Within r²SCAN, Pd3NiTi2HfAs4 in Pm, No. 6 is found to have a quadrupole coupling size (Ni) of 2.90 MHz and a highest NQR line (Ni) of 1.48 MHz.
Within r²SCAN, Rb2BiWO8P in Ibca, No. 73 is found to have a quadrupole coupling size (Bi) of 55.7 MHz, a highest NQR line (Bi) of 8.63 MHz, a field gradient Vzz (W) of 5.99 ×10²¹ V/m², a field gradient's asymmetry (W) of 0.70, a field gradient Vzz (P) of 1.47 ×10²¹ V/m² and a field gradient's asymmetry (P) of 0.32.
GaMnCr4 in C2/m, No. 12 was studied in r²SCAN, where its quadrupole coupling size (Ga) equals 2.86 MHz and its highest NQR line (Ga) equals 1.59 MHz.
GaAg4Sr in Cmmm, No. 65 was studied in r²SCAN, where its quadrupole coupling size (Ga) equals 8.23 MHz and its highest NQR line (Ga) equals 4.15 MHz.